DFT results

crystal, system, theory, remark, result
hydroxylated α-cristobalite SiO2(101) with 4.9 single silanols per nm², "etch step (*CH2)(*O)2SiF + HCl(g) → (*O)2SiClF + *CH3 (HCl breaking the Si-C back bond; CH2 in place of one of the site's O neighbours), 1.63 nm² supercell", transition-state theory on ωB97M-V//r2SCAN+rVV10, r2SCAN+rVV10 missed its lab check on barriers, "log10 of the rate per vacant site in s⁻¹ for barrier crossing from the gas phase, 1 Torr and 25 °C -32.7; log10 of the rate per vacant site in s⁻¹ for barrier crossing from the gas phase, 1 Torr and 250 °C -17.6; log10 of the rate per vacant site in s⁻¹ for barrier crossing from the gas phase, 1 Torr and 600 °C -9.4; log10 of the rate coefficient in s⁻¹ for crossing the activation barrier from the adsorbed state, 25 °C -29.6; log10 of the rate coefficient in s⁻¹ for crossing the activation barrier from the adsorbed state, 250 °C -11.6; log10 of the rate coefficient in s⁻¹ for crossing the activation barrier from the adsorbed state, 600 °C -2.1"
H-covered Si(001)-2×1, "reaction Si2H6(g) + H* → Si2H5* + H2(g) (exchange with a surface group; the molecule's Si atom gives one of its own H atoms to the leaving group, and takes the surface's) at a surface Ge atom next to Ge, 2.36 nm² cell", transition-state theory on RPBE//r2SCAN+rVV10, not checked against measurements, "log₁₀ of the rate of crossing the barrier from the gas, per free site, in s⁻¹, at p = 1 Torr and T = 400 °C -13.8; log₁₀ of the rate of crossing the barrier from the gas, per free site, in s⁻¹, at p = 1 Torr and T = 600 °C -9.7; log₁₀ of the rate of crossing the barrier from the gas, per free site, in s⁻¹, at p = 1 Torr and T = 800 °C -7.1; log₁₀ of the rate of crossing the barrier from the gas, per free site, in s⁻¹, at p = 1 Torr and T = 1000 °C -5.3"
"bare germanium (001) wafer surface, 2×1 reconstructed", "reaction SiH3Cl(g) → SiH2Cl* + H* (dissociative adsorption) at neighbouring atoms of two dimers in one row (bare Ge and bare Ge), 2.56 nm² supercell", transition-state theory on RPBE//r2SCAN+rVV10, r2SCAN+rVV10 missed its lab check on barriers, "log₁₀ of the rate of crossing the barrier from the gas, per free site, in s⁻¹, at p = 1 Torr and T = 300 °C -4.1; log₁₀ of the rate of crossing the barrier from the gas, per free site, in s⁻¹, at p = 1 Torr and T = 400 °C -3.2; log₁₀ of the rate of crossing the barrier from the gas, per free site, in s⁻¹, at p = 1 Torr and T = 500 °C -2.6"
Si(111) with one F bonded to every outermost Si atom, "etch step (*Si)3SiF + CF2(g) → (*Si)2SiF-CF2-*Si (CF2 inserting into the Si-Si back bond), 1.15 nm² supercell", transition-state theory on ωB97M-V//r2SCAN+rVV10, r2SCAN+rVV10 missed its lab check on barriers, "log10 of the rate per vacant site in s⁻¹ for barrier crossing from the gas phase, 1 Torr and 25 °C -4.7; log10 of the rate per vacant site in s⁻¹ for barrier crossing from the gas phase, 1 Torr and 250 °C -2.2; log10 of the rate per vacant site in s⁻¹ for barrier crossing from the gas phase, 1 Torr and 600 °C -0.8; log10 of the rate coefficient in s⁻¹ for crossing the activation barrier from the adsorbed state, 25 °C 3.7; log10 of the rate coefficient in s⁻¹ for crossing the activation barrier from the adsorbed state, 250 °C 7.1"
"Ru(0001), with a quarter layer of O in hcp hollows (2×2)", "reaction MeOH → OMe* + H* (dissociative adsorption), 1.01 nm² cell", transition-state theory on RPBE//r2SCAN+rVV10, r2SCAN+rVV10 missed its lab check on barriers, "log₁₀ of the rate of crossing the barrier from the gas, per free site, in s⁻¹, at p = 1 Torr and T = 300 °C -2.5; log₁₀ of the rate of crossing the barrier from the gas, per free site, in s⁻¹, at p = 1 Torr and T = 400 °C -1.9; lg(k/s⁻¹), adsorbed state → TS, at 100 °C 4.4; lg(k/s⁻¹), adsorbed state → TS, at 200 °C 6.2; lg(k/s⁻¹), adsorbed state → TS, at 300 °C 7.4; lg(k/s⁻¹), adsorbed state → TS, at 400 °C 8.2"
hydroxylated α-Al2O3(0001) surface (15.3 bridging OH nm⁻²), "reaction (O)2AlMe* + H2O → (O)2Al(OH)* + CH4 (co-reactant's ligand exchange; following O-H* + AlMe3 → O-AlMe2* + CH4 and then O-H* + O-AlMe2* → (O)2AlMe* + CH4; the grafted Al is bonded to one Al, two O and one OH of the surface), 1.37 nm² supercell", transition-state theory on rev-vdW-DF2//r2SCAN+rVV10, r2SCAN+rVV10 missed its lab check on barriers; a higher saddle may lie on the way, "log₁₀ of the rate of crossing the barrier from the gas, per free site, in s⁻¹, at p = 1 Torr and T = 100 °C -6.4; log₁₀ of the rate of crossing the barrier from the gas, per free site, in s⁻¹, at p = 1 Torr and T = 200 °C -4.7; log₁₀ of the rate of crossing the barrier from the gas, per free site, in s⁻¹, at p = 1 Torr and T = 300 °C -3.6; log₁₀ of the rate of crossing the barrier from the gas, per free site, in s⁻¹, at p = 1 Torr and T = 400 °C -2.7; lg(k/s⁻¹), adsorbed state → TS, at 100 °C -4.0; lg(k/s⁻¹), adsorbed state → TS, at 200 °C -0.7"
"H/GaN(0001), with the reaction site excluded from the H coverage", "reaction InCH3(g) + NH2* → NH(InH(CH3))* (insertion in a surface bond) at a surface Ga atom, 0.75 ML H coverage, H on an adjacent Ga, 1.05 nm² surface cell", transition-state theory on ωB97M-V//r2SCAN+rVV10, not checked against measurements; the surface rearranged as it relaxed, "log₁₀ of the rate of crossing the barrier from the gas, per free site, in s⁻¹, at p = 1 Torr and T = 1100 °C 0.3; lg(k/s⁻¹), adsorbed state → TS, at 700 °C -3.1; lg(k/s⁻¹), adsorbed state → TS, at 900 °C -0.3; lg(k/s⁻¹), adsorbed state → TS, at 1100 °C 1.7"
YF3(010) surface, "ligand transfer F* + Al(CH3)3 → CH3* + AlF(CH3)2, which hands CH3 to a top Y atom (originally bonded to 8 F), 1.66 nm² supercell", transition-state theory on r2SCAN+rVV10, this method missed its lab check on barriers; a higher saddle may lie on the way; a lower path may exist; the products lie above the transition state; the saddle may be that of another motion, "log10 of the rate per vacant site in s⁻¹ for barrier crossing from the gas phase, 1 Torr and 250 °C -0.3; log10 of the rate per vacant site in s⁻¹ for barrier crossing from the gas phase, 1 Torr and 350 °C -0.2; log10 of the rate coefficient in s⁻¹ for crossing the activation barrier from the adsorbed state, 150 °C -1.2; log10 of the rate coefficient in s⁻¹ for crossing the activation barrier from the adsorbed state, 250 °C 1.5; log10 of the rate coefficient in s⁻¹ for crossing the activation barrier from the adsorbed state, 350 °C 3.4"